DFT results

1. A15 AlNb3 (space group Pm-3n, no. 223), lead-for-niobium substitution, 1/24 substitution: r2SCAN N(E) within ~0.4 eV of E_F 0.951 states/eV per atom
2. RbCuTe3 (space group C2/c), (001) surface, 15.4 Å film: PBEsol calculated bandgap 0.00 eV
3. AgVF6 (silver vanadium fluoride) (space group C2/m, no. 12), (1 0 0) facet, t_film = 7.8 Å: PBEsol ionisation energy 7.60 eV
4. La8AsTe4S3 (space group R-3m, no. 166): BEEF-vdW N(E) within ~0.4 eV of E_F 0.591 states/eV per atom
5. intermetallic PtAg3(1 0 0) slab (space group I4/mmm, no. 139), t_film = 4.0 Å: r2SCAN average nearest-neighbor distance ⟨d_NN⟩ 2.740 Å, slab thickness between the outermost nuclei 2.545 Å, shortest interatomic contact 2.737 Å
6. intermetallic Mo3Co3Al2 (space group R32, no. 155), indium-for-aluminum substitution, 1/8 substitution: r2SCAN+SOC (remark: doubtful: it includes the strain energy of another functional's geometry) energy of substitution 1.16 eV
7. intermetallic ScNi2Al (space group Fm-3m, no. 225), cobalt-for-nickel substitution, 1/16 substitution: HSE12 N(E) within ~0.4 eV of E_F 0.431 states/eV per atom
8. La2AsSe (space group I4_1/amd, no. 141), neutral selenium-site vacancy, calculated in a cell of 32 atoms: LDA N(E) within ~0.4 eV of E_F 0.434 states/eV per atom
9. intermetallic Sr2Zn3 (space group Cmce, no. 64): HSE06 calculated bandgap 0.00 eV
10. intermetallic Y5Ga2Sn (space group Fmmm, no. 69): vdW-DF3-opt1 N(E) within ~0.4 eV of E_F 1.076 states/eV per atom
11. intermetallic PtCu2Al (space group C2/m, no. 12): PBEsol bulk elastic modulus 180 GPa
12. intermetallic CoNi4(1 0 1) slab (space group I4/m, no. 87), t_film = 8.8 Å: r2SCAN surface energy σ 2.68 J m⁻²